Q: What does scalar-relativistic CCSD(T) give for an isolated pair of neutral Ne and S atoms (lowest electronic state found, classical scattering by the repulsive part of the potential, by centre-of-mass energy) (remark: not checked against measurements)?
A: The transport cross section at 100 eV is 2.22 Å², the transport cross section at 300 eV is 1.29 Å², the transport cross section at 1000 eV is 0.575 Å² and the transport cross section at 3000 eV is 0.228 Å².

Task: estimate the scalar-relativistic Hartree-Fock result for a single gas-phase pair of neutral H and Mn atoms (CM-frame energies, classical scattering off the repulsive wall of the lowest electronic state found) (remark: not checked against measurements).
Answer: transport cross section at 100 eV 0.780 Å², transport cross section at 300 eV 0.355 Å², transport cross section at 1000 eV 0.119 Å² and transport cross section at 3000 eV 0.0336 Å²